NaPaSe2 in R-3m / r²SCAN+rVV10 / plasma frequency 1.16 eV / rms Fermi velocity 1.83 ×10⁵ m/s / resistivity times mean free path 68.4 ×10⁻¹⁶ Ω m² / lowest plasma frequency 0.16 eV / highest plasma frequency 1.42 eV / resistivity times mean free path along best axis 46.0 ×10⁻¹⁶ Ω m²
RbYS2 in R-3m / r²SCAN+rVV10 / field gradient Vzz (Rb) -6.88 ×10²¹ V/m² / field gradient's asymmetry (Rb) 0.00 / quadrupole coupling size (Rb) 22.2 MHz / highest NQR line (Rb) 11.1 MHz / field gradient Vzz (Y) 2.17 ×10²¹ V/m² / field gradient's asymmetry (Y) 0.00
MgGeF6·6H2O in P2_1/c / r²SCAN+SOC / r2SCAN gap with the coupling 5.88 eV
Ni3Zn in Pmmn / r2SCAN meta-GGA / reflectance (450 nm) 60 % / reflectance (550 nm) 66 % / reflectance (633 nm) 68 % / reflectance (650 nm) 68 %